| crystal | space group | method | result |
|---|---|---|---|
| Zr2Rh5Ga | #55 | r²SCAN | Zr 4d contribution to N(EF) in states per eV per Zr atom 0.21; Rh 4d contribution to N(EF) in states per eV per Rh atom 0.67; Ga 4s contribution to N(EF) in states per eV per Ga atom 0.019; Ga 4p contribution to N(EF) in states per eV per Ga atom 0.21 |
| La2Pt3Zn4Ga | #115 | r²SCAN | La 5d contribution to N(EF) in states per eV per La atom 0.79; La 4f contribution to N(EF) in states per eV per La atom 0.10; Pt 5d contribution to N(EF) in states per eV per Pt atom 0.21; Zn 3d contribution to N(EF) in states per eV per Zn atom 0.010; Ga 4s contribution to N(EF) in states per eV per Ga atom 0.077; Ga 4p contribution to N(EF) in states per eV per Ga atom 0.54 |